Calculated properties

V_O–F complex near the a-Al₂O₃/a-SiO₂ interface (0.6 Å into the amorphous Al2O3 from interface 1) was studied in r2SCAN (remark: one site in one model; the glass itself may hold the carrier; includes a wider rearrangement of the stack; an unsure charge correction; the same calculation in HSE06 missed its lab check), where its defect level (+1/-1) above EV of a-Al₂O₃ equals 3.60 eV. Within r²SCAN+rVV10, the reaction Si-N + H2O → Si-OH + H-N of one molecule with one Si-N bond in amorphous Si₂N₂O network (at one 1.75 Å bond picked as typical, with the attacked Si bonded to 4 N, and the leaving N to 3 Si at angles of 109° and 121° to the bond, at the transition state) (remark: a learned potential made the glass; the attacked bond doesn't fully break) is found to have a q_Bader(attacked Si) of 3.11 e, an atoms-in-molecules (AIM) net charge of the leaving nitrogen of -2.16 e, a Bader charge of the oxygen from the molecule of -1.38 e and a Bader effective charge of the H atom that undergoes transfer of 0.57 e. an O₂Si≡Si• centre near the SiO₂/Si(110) interface (1.4 Å into the amorphous SiO2 from interface 1) was studied in HSE06 (remark: one site in one model), where its spin-only total magnetic moment of the supercell, charge state +1 equals 0.00 μ_B, its distance from the Si atom to its nearest bonded neighbor, O, in the +1 charge state equals 1.576 Å and its IAO-based partial atomic charge on Si at total charge +1 equals 1.40 e. a twofold-coordinated N with a dangling bond (bonded to two Si) near the Si₂N₂O/Si(001) interface (4.7 Å into the amorphous Si2N2O from interface 2) was studied in TASK (remark: one site in one model; shallow levels aren't counted), where its stable charge state throughout the Si band gap equals -1 e. Ti substituting for Al at the Σ5 (310)[001] symmetric tilt grain boundary in L12 Al3Sc (1.89 solute atoms per nm²) was studied in PBEsol (remark: the functionals differ on the solute's moment), where its μ(Ti solute) equals 0.00 μ_B. Interstitial Mo in Ti2CN [I41/amd] (an ordered alloy) was studied in optB86b-vdW on r²SCAN geometries (remark: not checked against measurements), where its heat of solution of Mo from bulk molybdenum equals 9.62 eV. An O atom (neighbours Ga at 1.83 Å (which has 4 O), Ga at 1.94 Å (5 O), Zn at 1.96 Å (4 O)) in a-In–Ga–Zn–O with cation ratio In:Ga:Zn = 1:1:4 (defect-free, quenched sample 2, 1 eV broadening, energy scale calibrated to ZnO's measured peak) was studied in r²SCAN with half a core hole (remark: such values missed their lab check; a learned potential made the glass), where its O K-edge XANES onset energy at σ = 0.25 Mb equals 532.38 eV, its O K-edge absorption centroid position in the 528–548 eV window equals 539.22 eV, its 1st peak energy in O K-XANES (of 2 peaks) equals 534.4 eV and its O K-edge NEXAFS peak energy (2nd peak out of 2) equals 537.8 eV. Within HSE06 ΔSCF on r²SCAN+rVV10 geometries, a C atom (in C6H10; bonded to 2 H and 2 C; one of 2 alike) of reacted 3-hexyne (inserted into a surface Si-Si bond) on silicon (100) surface in the 2×1 reconstruction with one hydrogen atom bonded to each dimer atom (coverage 0.85 per nm²) (remark: other products may be lower) is found to have a C 1s core-level binding energy (CLBE, from the surface's pre-adsorption vacuum level, aligned to one measured peak) of 289.52 eV. An O atom (bonded to 2 Ga and 1 Zn; 2.86 Å from the defect) at interstitial H (charge -1; as a hydroxyl; nearest metals Zn at 2.2 Å, Ga at 2.3 Å, Zn at 2.5 Å, Zn at 2.6 Å and Zn at 2.7 Å) in a-GaZnO (Ga:Zn = 1:5) was studied in r2SCAN (remark: such values missed their lab check; a learned potential made the glass; metals trap two of the electrons, and in HSE06 such forms are almost never as stable as charge +1; includes a lasting rearrangement of the glass), where its ¹⁷O C_Q equals 4.81 MHz and its quadrupolar asymmetry parameter ηQ equals 0.59. Within rev-vdW-DF2 on r²SCAN+rVV10 geometries, single Au atom on free-standing monolayer 1H-WS₂ with a V_WS3 vacancy complex (one W and three neighbouring S, cut from the upper face) (remark: not checked against measurements; leaving the opening costs more) is found to have a barrier to cross the sheet from its most stable binding site of 0.57 eV. gaseous Al(CH3CH(CH2)CH3)2(acac) (10 Pa in 100 Pa of N2, acac: acetylacetonate) was studied in unimolecular rate theory on r²SCAN-D4//PBE0-D3(BJ) (remark: the same calculation in ωB97M-V missed its lab check on main-group rates), where its log10(k_tot/s⁻¹) for one-step unimolecular decomposition at 100 °C equals -12.7, its log10(k_tot/s⁻¹) for one-step unimolecular decomposition at 200 °C equals -7.2, its log10(k_tot/s⁻¹) for one-step unimolecular decomposition at 300 °C equals -3.5, its log10(k_tot/s⁻¹) for one-step unimolecular decomposition at 400 °C equals -0.7 and its temperature where the summed rate of all one-step unimolecular decomposition channels equals 0.01 s⁻¹ equals 350 °C. The etch step (*O)2SiF2 + CF3(g) → (*O)SiF2(CF3) + *O• (CF3• breaking the Si-O back bond, from the Si side) on a-SiO₂ with a surface fluorine concentration of 4.1 at./nm² (at a site with one Si that starts bonded to F at 1.56, F at 1.58, O at 1.60 and O at 1.61 Å, whose 1.61 Å bond breaks, 1.45 nm² cell) was studied in r²SCAN+rVV10 (remark: not checked against measurements; one patch of a glass that a learned potential made; one site of one small amorphous model; the surface is metastable, as it has a lower form), where its reactant adsorption energy (negative if bound) equals -0.19 eV, its relative energy of the product (separated reactants = 0) equals 2.47 eV and its product energy relative to the separated reactants at the best site found equals 2.39 eV. the CH₃NH/Ru(10-15) adsorption system was studied in rev-vdW-DF2, where its shortest adsorbate-to-substrate N–Ru bond distance equals 2.10 Å, its intramolecular C–H bond length of the adsorbed species equals 1.10 Å, its intramolecular C–N bond length of the adsorbed species equals 1.47 Å and its intramolecular N–H bond length of the adsorbed species equals 1.02 Å. chlorine substituting for cobalt at the B20 CoSi(001)–O-terminated α-quartz SiO₂(0001) coincidence interface (substituting on the most compressed Co site, one solute atom per 1.54 nm², matched at 8:7 surface cells, rotated by 0°, SiO2 strained by 2.9% and 1.8%) was studied in r2SCAN (remark: not checked against measurements; an idealized interface, with no sites tried inside the SiO2; the partner has distorted; the host has moments that may be an artifact; the interface was relaxed in a higher electronic state; the solute relaxes over 1 Å off that site), where its segregation energy relative to a substitutional site in bulk CoSi (negative = favorable segregation) equals -5.39 eV. Within ωB97X-D3(BJ), gaseous Mo(NtBu)2F2 (name: bis(tert-butylimido)difluoromolybdenum) is found to have a Hirshfeld partial charge on molybdenum of 0.87 e, a Hirshfeld charge on each tert-butylimido ligand of -0.15 e and a Hirshfeld atomic charge of each F of -0.28 e. A Zr atom (bonded to 4 O) of gaseous tetraethoxozirconium (Zr(OEt)4) (isolated molecule) was studied in HSE06 ΔSCF on r²SCAN+rVV10 geometries (remark: its lab check passed, but lacked some of these elements; its calibration, in a metal, may not carry over; less sure for a transition metal in a compound), where its vacuum-referenced Zr 3d5/2 core-level binding energy calibrated against one experimental peak equals 186.78 eV. gaseous GaMe2(AsH3)⁺ (singlet, cation of: (arsine)dimethylgallium) was studied in ωB97X-D3(BJ), where its zero-point vibrational energy equals 2.649 eV. Within harmonic transition-state theory on optB88-vdW//rev-vdW-DF2, the reaction CH3C(O)CHC(CH2)O* → CH2C(O)CHC(CH2)O* + H* on Mo(321) (remark: the same calculation in rev-vdW-DF2 missed its lab check on barriers) is found to have a log₁₀ of the forward rate constant kf (s⁻¹) at 200 °C of 7.4, a log₁₀ of the forward rate constant kf (s⁻¹) at 300 °C of 8.3, a log₁₀ of the forward rate constant kf (s⁻¹) at 400 °C of 9.0 and a log10(k_rev/s⁻¹) at 300 °C, per site at unit coverages of 4.4. Hᵢ–F_O in monoclinic HfO₂ (on the O site with 3 Hf neighbours at a mean 2.08 Å, net spin 1 μB at charge +1 and 0 μB at charge 0, in a metastable form at charge +1) was studied in r2SCAN (remark: one charge is never the lowest (negative U); such energies were too low in their lab check), where its vertical PL energy, conduction band electron captured by the defect at q = +1 equals 0.94 eV. Within collision-limit rate theory on PW6B95-D3(BJ)//ωB97X-D3(BJ), the gas-phase ligand exchange Nb((CH3)3CN)(N(CH3)2)3 + Al(CH3)3 → Nb((CH3)3CN)(N(CH3)2)2(CH3) + Al(N(CH3)2)(CH3)2 (remark: not checked against measurements; no saddle was found, and the real rate may be far lower; the pair may be trapped as a complex) is found to have a common logarithm of an upper bound on the second-order rate coefficient in cm³ molecule⁻¹ s⁻¹ at 100 °C in the infinite-pressure limit of -9.7, a common logarithm of an upper bound on the second-order rate coefficient in cm³ molecule⁻¹ s⁻¹ at 200 °C in the infinite-pressure limit of -9.6, a common logarithm of an upper bound on the second-order rate coefficient in cm³ molecule⁻¹ s⁻¹ at 300 °C in the infinite-pressure limit of -9.5 and a common logarithm of an upper bound on the second-order rate coefficient in cm³ molecule⁻¹ s⁻¹ at 400 °C in the infinite-pressure limit of -9.5. Vac_In–Sn_In in InGaZnO₄ [P2/m] (with its cations ordered, in its lowest form at each charge) was studied in HSEsol (remark: not checked against measurements), where its lowest diagonal component of the elastic dipole tensor in its principal axes, for charge state -2 and a Fermi level at the valence band edge (positive if it swells the crystal) equals -3.8 eV, its intermediate principal value of the elastic dipole tensor (positive = expansive) for charge state -2, Fermi level at the VBM equals -1.3 eV and its largest eigenvalue of the defect force-dipole tensor at charge -2, with the Fermi level at the valence band edge (positive when the defect expands the lattice) equals -0.1 eV. Within rev-vdW-DF2, Pt₃Si [C2/m] is found to have a formation energy of -0.5 eV/atom. In experiments on Pt3Si (phase not stated), the formation enthalpy is -210.9 kJ/mol, or -0.5464 eV/atom. Within RPBE//rev-vdW-DF2, the reaction Al(Me-amd)Cl* → AlCl* + Me-amd* on Al-terminated RuAl(100) (Me-amd: N,N'-dimethylacetamidinate) is found to have an energy barrier for the surface reaction from the adsorbed initial state of 0.31 eV. Within HSE06 on r²SCAN geometries, an O atom (bonded to 3 In and 1 Zn; to 2 In and 1 Zn without the defect; 2.62 Å from the defect) at an O vacancy holding two H (charge 0; as two H on metals; the missing O was bonded to 1 In and 2 Zn; nearest metals Zn at 2.2 Å, In at 2.2 Å, Zn at 2.4 Å, In at 2.9 Å and Zn at 3.2 Å) in a-In–Ga–Zn–O with cation ratio In:Ga:Zn = 2:1:3 (remark: such values missed their lab check; a learned potential made the glass) is found to have a ¹⁷O C_Q of 3.73 MHz. Within r2SCAN, Ge on C's site in TaC [Fm-3m] is found to have a partial charge on germanium from Bader analysis of -1.18 e, a local magnetic moment on Ge of 0.0 μ_B, a relaxation volume of 12.8 Å^3 and a minimum Ge-Ta distance of 2.43 Å. Within PBEsol on rescaled r²SCAN geometries, the substitutional-interstitial Rh-C pair (Rh on the Cu site) in Cu [Fm-3m] (108-site supercell, 1.87 Å apart, sharing 4 host neighbours, C beside 5 Cu) (remark: not checked against measurements) is found to have a binding energy of the complex (positive if association is favoured) of 0.534 eV. Within transition-state theory on r²SCAN+rVV10, the reaction O-H* + MoCl5 → O-MoCl4* + HCl (with that O pulled off the surface) on model native oxide of Mo: a-MoO₃, 4.1 OH nm⁻² (1.46 nm² cell, gas at 10 Pa) (remark: this method missed its lab check on sticking probabilities; an upper limit; from a constrained structure, not a true saddle; one patch of a glass that a learned potential made; with estimated vibrations) is found to have an Arrhenius activation energy of the reaction from the adsorbed state at 250 °C of 0.85 eV, a log10 of the prefactor of the reaction from the adsorbed state in s⁻¹ at 250 °C of 12.9, a lg(k/s⁻¹) for the reaction starting from the adsorbed state, 250 °C of 4.7 and a base-10 logarithm of the reactive sticking coefficient, 250 °C of -2.7. Within r²SCAN+rVV10, HfO₂ (polar orthorhombic Pca2₁) doped with Y on 6.25% of the cation sublattice and charge-balanced by vacancies on 1.56% of O sites ((001) film at 0% biaxial strain, one quasi-random Hf30Y2O63 cell) is found to have an ECN(Y) of 6.4, a mean bond length around Y of 2.254 Å, an ECN(Hf) of 6.7, a mean bond length around Hf of 2.129 Å, an ECN(O) of 3.4 and a mean bond length around O of 2.133 Å. An In atom (bonded to 5 O and 1 H; to 6 O without the defect; 1.88 Å from the defect) at an O vacancy holding two H (charge 0; as two H on metals; the missing O was bonded to 3 In and 1 Ga; nearest metals Ga at 1.9 Å, In at 2.3 Å, In at 2.6 Å, In at 2.6 Å and Ga at 3.3 Å) in a-In–Ga–Zn–O with cation ratio In:Ga:Zn = 2:1:2 was studied in LAK on r²SCAN geometries (remark: such values missed their lab check, which had only other elements; a learned potential made the glass), where its ¹¹⁵In quadrupole coupling C_Q (eQV_zz/h) equals -223 MHz. SiHCl₃ adsorbed on the clean NiAl(110) surface (coverage 1.08 per nm², intact) was studied in vdW-DF2 (remark: the same calculation in r2SCAN+rVV10 missed its lab check; at best metastable, as a reacted form is lower in r2SCAN+rVV10), where its E_ads (negative for stable adsorption) equals -0.33 eV. Within ωB97M-V//ωB97X-D3(BJ), gaseous RuCpCl⁺ (cation of: chloro(cyclopentadienyl)ruthenium) is found to have a lowest-energy spin multiplicity of 2. the reaction Ru(acac)3(g) + SiH3N(CH3)2(g) → RuSi(s) + 6/5 CH2CCCCH2(g) + CH3NCH2(g) + 3 CH3CHO(g) + 3 CO(g) + 41/10 H2(g) (acac: acetylacetonate) was studied in RPBE//rev-vdW-DF2 (remark: this method missed its lab check, putting depositions too far uphill), where its electronic energy change of the reaction, ΔE equals 7.57 eV, its reaction free energy at 200 °C with each gas at 1 bar equals -1.28 eV, its reaction free energy at 300 °C with each gas at 1 bar equals -2.85 eV and its reaction free energy at 400 °C with each gas at 1 bar equals -4.42 eV.